{"compound": "RuSn2", "space_group": "I4/mcm", "system": "(101) slab, 8.5 Å film", "method": "PBEsol", "density of electronic states g(E) within roughly 0.2 eV on either side of the Fermi level [states/eV per atom]": 0.683}
{"compound": "half-Heusler titanium cobalt antimonide", "system": "neutral missing Ti atom (V_Ti), 24-atom cell", "method": "PBEsol", "maximum local spin moment [μ_B]": 0.480}
{"compound": "AlBCO", "space_group": "P3m1", "method": "LDA", "remark": "doubtful", "m_h* (harmonic average over directions) [mₑ]": 0.595}
{"compound": "In4Se3S", "space_group": "Cm", "method": "r²SCAN+D3(BJ)", "calculated E_g [eV]": 0.93}
{"compound": "boron monophosphide", "space_group": "Fmm2", "system": "nanosheet, 1 layer", "experiment": "bulk BP (F-43m): band gap = 2.1 eV (indirect)", "method": "r²SCAN+rVV10", "calculated E_g [eV]": 1.11}
{"compound": "Ge3Si3N8", "space_group": "R-3m", "method": "HSE06@PBE", "calculated largest energy gap near the Fermi level [eV]": 3.790, "calculated energy of the lowest unoccupied state relative to the highest occupied state [eV]": 3.790}
{"compound": "NbW2Mo3", "space_group": "Amm2", "system": "(010) slab, 6.8 Å film", "method": "PBE", "density of electronic states g(E) within roughly 0.2 eV on either side of the Fermi level [states/eV per atom]": 0.932}
{"compound": "Hf2NbTaTiC5", "space_group": "Imm2", "method": "PBEsol", "density of electronic states g(E) within roughly 0.4 eV on either side of the Fermi level [states/eV per atom]": 0.264, "alloy formation enthalpy from the Imm2 parent compounds Hf2NbTi2C5 and Hf2NbTa2C5 [meV atom⁻¹]": -18.75}
{"compound": "alpha-PbO2-type SnO2", "space_group": "Pbcn", "experiment": "SnO2 (tetragonal, P42/mnm): formation enthalpy = -577.6 kJ/mol (298.15 K)", "method": "PBE", "remark": "doubtful: it includes the strain energy of another functional's geometry", "E_form [eV/atom]": -1.66}
{"compound": "PbSnS2", "space_group": "R-3m", "system": "(11-20) slab, 6.3 Å film", "method": "PBE", "specific surface energy [J/m²]": 0.50}
{"compound": "AuMn", "space_group": "Pm-3m", "system": "neutral missing Mn atom (V_Mn), 32-atom cell", "method": "PBEsol", "density of electronic states g(E) within roughly 0.4 eV on either side of the Fermi level [states/eV per atom]": 0.597, "spin polarization near the Fermi level [%]": -1.02, "cell spin magnetic moment [μ_B]": 3.972, "maximum local spin moment [μ_B]": 3.889}
{"compound": "PdNi", "space_group": "P-3m1", "system": "(10-10) surface, 6.9 Å film", "method": "LDA", "magnetic moment [Bohr magnetons per atom]": 0.52}
{"compound": "MoVS4", "space_group": "P-6m2", "system": "neutral missing S atom (Va_S) (next to 3 V), 24-atom cell, from the pure elements", "method": "LDA", "remark": "doubtful: it includes the strain energy of another functional's geometry", "formation energy [eV]": 2.20}
{"compound": "AlInGa2Sb4", "space_group": "P-42m", "method": "optB88-vdW", "remark": "doubtful: it includes the strain energy of another functional's geometry", "alloy formation enthalpy from the P-43m parent compounds Al3InSb4 and InGa3Sb4 [meV atom⁻¹]": 2.942}
{"compound": "VFeCoSi", "space_group": "F-43m", "method": "PBE", "density of electronic states g(E) within roughly 0.4 eV on either side of the Fermi level [states/eV per atom]": 0.669, "spin polarization near the Fermi level [%]": 62.10, "maximum local spin moment [μ_B]": 1.136}
{"compound": "α-tin(II) oxide", "system": "nanosheet, 2 layers", "experiment": "SnO (P4/nmm): ionisation energy = 4.65 eV (film, p-type, measured in air, photoelectron spectroscopy in air)", "method": "r²SCAN+D3(BJ)", "ionisation energy [eV]": 4.70}